compound & symmetry & system & functional & remark & result \\
\hline
GaYN$_{2}$ & P3m1 & - & SevenNet-l3i5 (machine-learned potential) & without LO-TO splitting & top zone-centre optical mode 596 cm⁻¹ \\
hcp Cd & P63/mmc & - & DFT-r2SCAN & - & average DOS within approximately ±0.2 eV of the Fermi level 0.203 states/eV per atom; average Fermi velocity 15.04 10⁵ m/s \\
RuCuAg & P3m1 & - & DFT-r2SCAN & - & average DOS within approximately ±0.2 eV of the Fermi level 0.881 states/eV per atom; average Fermi velocity 4.116 10⁵ m/s; VRH shear modulus G 55.94 GPa; Young's modulus (Voigt–Reuss–Hill average) 152.0 GPa; elastic stiffness coefficient c$_{11}$ 295.4 GPa; elastic stiffness coefficient c$_{12}$ 179.2 GPa \\
ZnSiN2 & R3m & +1.5% biaxial strain in the (0001) plane, other dimensions held & HSE06@PBE & - & calculated bandgap 2.0 eV \\